Computed values

When a Si dangling bond (backed by two Si and one Ge, a centre of the Pb family) near the interface of SiO2/Si0.5Ge0.5(001) strained to Si (0.9 Å into the Si0.5Ge0.5 from interface 1, total charge +1, reaction: Si-H + H on an anion → bare Si + H2) is calculated with DFT (r2SCAN) (remark: one path at one site in one model; a lower spin state wasn't relaxed; the same calculation in HSE06 missed its lab check), the E(TS) − E(neutral DB) − E(H2, gas) − E(hole at Si0.5Ge0.5 VBM) is 0.89 eV and the E_final − [E(isolated DB⁰) + E(H2, gas) + E(h⁺ at Si0.5Ge0.5 VBM)] is 0.48 eV.